Simulation summary

orthorhombic RbZnAuTe2 (Cmme); DFT-PBEsol; volume per atom 32.2 A^3/atom